Calculated properties

* ordered Ta0.875Nb0.125C in R-3m, no. 166: PET-OMat-S (machine-learned potential) bulk modulus 314 GPa
* SrPt3Si2 (strontium platinum silicide) in P6_3/mmc, no. 194: GGA-PBEsol bulk modulus 118 GPa
* intermetallic Mn2FePtNi2 in P4mm, no. 99: GGA-PBEsol bulk modulus 188 GPa
* Cd4AlGa3As4S4 in R3m: SevenNet-0 (machine-learned potential) bulk modulus 52 GPa
* intermetallic W8Cr in I4/mmm, no. 139: PET-OMat-S (machine-learned potential) bulk modulus 285 GPa
* InGa2BP4 in Amm2: SevenNet-l3i5 (machine-learned potential) bulk modulus 68 GPa
* In3GaP3Sb in Amm2, no. 38: HSE06 bulk modulus 65 GPa
* Ta4CoAl in P4/mcc: GGA-PBEsol bulk modulus 203 GPa
* MgZn2P2 (magnesium zinc phosphide) in P-3m1, no. 164: GGA-PBEsol bulk modulus 80 GPa
* Ti3Fe5RuSiGe2 in Cm, no. 8: GGA-PBEsol bulk modulus 241 GPa
* intermetallic Ca4Mg in I4/m, no. 87: GGA-PBEsol bulk modulus 20 GPa
* Na2In2AsP in P-1: HSE06 bulk modulus 33 GPa
* 1T-PtS2 in P-3m1, no. 164: r²SCAN+D3(BJ) bulk modulus 51 GPa
* intermetallic Zr4ZnIn in C2/m, no. 12: MACE-MPA-0 (machine-learned potential) bulk modulus 105 GPa
* Te2As2S in C2/m, no. 12: LDA bulk modulus 41 GPa
* ZnCdO4 in P21/c: WC bulk modulus 137 GPa
* Mg3Zn3S5Se in P1, no. 1: MACE-MPA-0 (machine-learned potential) bulk modulus 60 GPa
* Ti3Ta2NbGeSi2 in Amm2, no. 38: PET-MAD-S 1.6 (machine-learned potential) bulk modulus 163 GPa
* intermetallic NbW2Mo in Immm, no. 71: PET-OMat-S (machine-learned potential) bulk modulus 255 GPa
* intermetallic TiNb2Mo2Co in I4/mmm, no. 139: GGA-PBEsol bulk modulus 215 GPa
* AuAlS2 (gold aluminum sulfide) in Ibam, no. 72: rev-vdW-DF2 bulk modulus 30 GPa
* intermetallic Au3Cu2 in C2/m, no. 12: EAM (force field) bulk modulus 214 GPa
* In2Al2As3Sb in Amm2, no. 38: PET-MAD-S 1.6+D3(BJ) (machine-learned potential) bulk modulus 60 GPa
* Ca2Co4Ge3P in P4mm, no. 99: MACE-MPA-0 (machine-learned potential) bulk modulus 104 GPa
* HgGa2S2Se2 in C2, no. 5: GGA-PBEsol bulk modulus 39 GPa
* intermetallic CaSn2 in R-3m, no. 166: SevenNet-0 (machine-learned potential) bulk modulus 29 GPa
* Sc4P2SeS in C2/c: PET-OMAD-S (machine-learned potential) bulk modulus 95 GPa
* PdPt3Cu4 in Im-3m: GGA-PBEsol bulk modulus 217 GPa
* ordered AlP0.5As0.5 in I-42d, no. 122: MACE-MPA-0 (machine-learned potential) bulk modulus 92 GPa
* Hf3ZrPd4Ge4 (hafnium zirconium palladium germanide) in Pm, no. 6: r²SCAN bulk modulus 166 GPa
* CeAu4ZnGa in I-4m2: GGA-PBEsol bulk modulus 124 GPa
* Ta4GaGeC2 in P-6m2, no. 187: SevenNet-l3i5 (machine-learned potential) bulk modulus 186 GPa